AuCrS4 in P2/m; r²SCAN; rms displacement at 298 K (Au, a): 0.103 Å; rms displacement at 298 K (Au, b): 0.068 Å; rms displacement at 298 K (Au, c): 0.073 Å; rms displacement at 298 K (Cr, a): 0.075 Å; rms displacement at 298 K (Cr, b): 0.070 Å; rms displacement at 298 K (Cr, c): 0.080 Å